r2SCAN predicts that Ca3Zn (Cmcm, No. 63) has a saturation magnetisation μ_0M_s of 0.025 T and an electron spin polarisation at ε_F of 2 %.
r2SCAN gives Sr2CuF6 (Pba2, No. 32) a saturation magnetisation μ_0M_s of 0.086 T.